Simulation summary

When the ordered NiGe0.5Si0.5 (110) surface (space group Pmm2, No. 25) (6.8 Å film) is calculated with GGA-PBEsol, the surface energy is 1.02 J m-2.
We ran GGA-PBEsol on the ordered Ga0.5Al0.5 (100) surface (space group C2/m, No. 12) (9.5 Å film) and found that its surface energy is 0.76 J m-2.
When the IrTe2 (010) surface (space group C2/m, No. 12) (4.0 Å film) is calculated with GGA-PBEsol, the surface energy is 0.90 J m-2.
When the face-centered cubic Ru (001) surface (3.7 Å film) is calculated with CHGNet 0.3.0 (machine-learned potential), the surface energy is 2.20 J m-2.
When the (110) surface of Sc3InAlN5 (space group I4mm) (6.7 Å film) is calculated with LDA (remark: doubtful: it includes the strain energy of another functional's geometry), the surface energy is 1.26 J m-2.
When the (110) surface of HfTiN2 (space group P4/mmm) (4.4 Å film) is calculated with r²SCAN, the surface energy is 1.58 J m-2.
We ran PET-MAD-S 1.6 (machine-learned potential) on the ordered WSi1.5Ge0.5 (010) surface (space group Amm2, No. 38) (9.1 Å film) and found that its surface energy is 1.99 J m-2.
When the thortveitite-type In2Ge2O7 (110) surface (16.0 Å film) is calculated with GGA-PBEsol (remark: doubtful: it includes the strain energy of another functional's geometry), the surface energy is 0.97 J m-2.
When the LiSrSb (010) surface (space group Pnma, No. 62) (9.5 Å film) is calculated with TPSS (remark: doubtful: it includes the strain energy of another functional's geometry), the surface energy is 0.65 J m-2.
When the InSe (001) surface (space group Pnnm, No. 58) (8.3 Å film) is calculated with GGA-PBEsol, the surface energy is 0.28 J m-2.
We ran GGA-PBE on the LiAg2 (0001) surface (space group P-3m1, No. 164) (6.8 Å film) and found that its surface energy is 0.57 J m-2.
We ran r²SCAN on the BaCu (10-10) surface (space group P6_3/mmc, No. 194) (11.6 Å film) and found that its surface energy is 0.62 J m-2.